{"formula": "hexagonal Mg₂Cu₃Zn", "sg": "P6₃/mmc, #194", "xc": "derived from VASP (r2SCAN) and from the RPA on formation and cohesion (on r2SCAN's orbitals)", "disagreement between the RPA's formation energy and the functional's [eV per atom]": 0.02}
{"formula": "rhombohedral CaGeTe₂", "sg": "R3̄m, #166", "xc": "derived from our DFT code (r2SCAN) and from the RPA on formation and cohesion (on r2SCAN's orbitals)", "disagreement between the RPA's formation energy and the functional's [eV per atom]": 0.057}
{"formula": "T2-V₅SiB₂", "xc": "derived from our DFT code (r2SCAN) and from the RPA on formation and cohesion (on r2SCAN's orbitals)", "disagreement between the RPA's formation energy and the functional's [eV per atom]": 0.067}
{"formula": "orthorhombic HfNb₃", "sg": "Immm, #71", "xc": "derived from ABINIT (r2SCAN) and from the RPA on formation and cohesion (on r2SCAN's orbitals)", "disagreement between the RPA's formation energy and the functional's [eV per atom]": 0.006}
{"formula": "MoAlB MAB phase", "sg": "Cmcm", "xc": "derived from our DFT code (r2SCAN) and from the RPA on formation and cohesion (on r2SCAN's orbitals)", "disagreement between the RPA's formation energy and the functional's [eV per atom]": 0.03}
{"formula": "D023 HfAl3", "sg": "I4/mmm", "xc": "derived from VASP (r2SCAN) and from the RPA on formation and cohesion (on r2SCAN's orbitals)", "disagreement between the RPA's formation energy and the functional's [eV per atom]": 0.04}
{"formula": "cubic MgHfCu₄", "sg": "F4̄3m, #216", "xc": "derived from VASP (r2SCAN) and from the RPA on formation and cohesion (on r2SCAN's orbitals)", "disagreement between the RPA's formation energy and the functional's [eV per atom]": 0.03}
{"formula": "rock-salt NbC", "sg": "Fm3̄m, #225", "xc": "derived from our DFT code (r2SCAN) and from the RPA on formation and cohesion (on r2SCAN's orbitals)", "disagreement between the RPA's formation energy and the functional's [eV per atom]": 0.024}
{"formula": "tetragonal Ag₅Zn₄Al", "sg": "P4/mmm, #123", "xc": "derived from VASP (r2SCAN) and from the RPA on formation and cohesion (on r2SCAN's orbitals)", "disagreement between the RPA's formation energy and the functional's [eV per atom]": 0.035}
{"formula": "hexagonal SrPdSb", "sg": "P6̄m2, #187", "xc": "derived from ABINIT (r2SCAN) and from the RPA on formation and cohesion (on r2SCAN's orbitals)", "disagreement between the RPA's formation energy and the functional's [eV per atom]": 0.055}
{"formula": "HfVSi", "sg": "P4/nmm", "xc": "derived from our DFT code (r2SCAN) and from the RPA on formation and cohesion (on r2SCAN's orbitals)", "disagreement between the RPA's formation energy and the functional's [eV per atom]": 0.084}
{"formula": "orthorhombic Sc₂ZnS", "sg": "Cmcm, #63", "xc": "derived from ABINIT (r2SCAN) and from the RPA on formation and cohesion (on r2SCAN's orbitals)", "disagreement between the RPA's formation energy and the functional's [eV per atom]": 0.068}
{"formula": "orthorhombic Pd₂Au₃", "sg": "Cmcm, #63", "xc": "derived from our DFT code (r2SCAN) and from the RPA on formation and cohesion (on r2SCAN's orbitals)", "disagreement between the RPA's formation energy and the functional's [eV per atom]": 0.006}
{"formula": "trigonal La₃Sb₂S", "sg": "P3̄m1, #164", "xc": "derived from our DFT code (r2SCAN) and from the RPA on formation and cohesion (on r2SCAN's orbitals)", "disagreement between the RPA's formation energy and the functional's [eV per atom]": 0.143}
{"formula": "orthorhombic V₄Si₂C", "sg": "Pbam, #55", "xc": "derived from our DFT code (r2SCAN) and from the RPA on formation and cohesion (on r2SCAN's orbitals)", "disagreement between the RPA's formation energy and the functional's [eV per atom]": 0.056}
{"formula": "ZrTiB4", "sg": "P6/mmm", "xc": "derived from our DFT code (r2SCAN) and from the RPA on formation and cohesion (on r2SCAN's orbitals)", "disagreement between the RPA's formation energy and the functional's [eV per atom]": 0.03}
{"formula": "trigonal ordered Zr₀.₅Ti₀.₅Cr₂", "sg": "P3̄m1, #164", "xc": "derived from our DFT code (PBEsol) and from the RPA on formation and cohesion (on r2SCAN's orbitals)", "disagreement between the RPA's formation energy and the functional's [eV per atom]": 0.014}
{"formula": "orthorhombic Ca₂Ga₂O₅", "sg": "Ima2, #46", "xc": "derived from our DFT code (r2SCAN) and from the RPA on formation and cohesion (on r2SCAN's orbitals)", "disagreement between the RPA's formation energy and the functional's [eV per atom]": 0.037}
{"formula": "orthorhombic LiSc₂O₃", "sg": "Cmmm, #65", "xc": "derived from our DFT code (r2SCAN) and from the RPA on formation and cohesion (on r2SCAN's orbitals)", "disagreement between the RPA's formation energy and the functional's [eV per atom]": 0.02}
{"formula": "orthorhombic V₂FeSi", "sg": "Ama2, #40", "xc": "derived from our DFT code (r2SCAN) and from the RPA on formation and cohesion (on r2SCAN's orbitals)", "disagreement between the RPA's formation energy and the functional's [eV per atom]": 0.035}
{"formula": "ullmannite-type PdSbS", "sg": "P213", "xc": "derived from our DFT code (r2SCAN) and from the RPA on formation and cohesion (on r2SCAN's orbitals)", "disagreement between the RPA's formation energy and the functional's [eV per atom]": 0.017}
{"formula": "L12 TaIr3", "sg": "Pm-3m", "xc": "derived from VASP (r2SCAN) and from the RPA on formation and cohesion (on r2SCAN's orbitals)", "disagreement between the RPA's formation energy and the functional's [eV per atom]": 0.025}
{"formula": "orthorhombic Y₃PSe₂", "sg": "Immm, #71", "xc": "derived from VASP (r2SCAN) and from the RPA on formation and cohesion (on r2SCAN's orbitals)", "disagreement between the RPA's formation energy and the functional's [eV per atom]": 0.032}
{"formula": "orthorhombic NaRhPb₂", "sg": "Cmcm, #63", "xc": "derived from VASP (r2SCAN) and from the RPA on formation and cohesion (on r2SCAN's orbitals)", "disagreement between the RPA's formation energy and the functional's [eV per atom]": 0.052}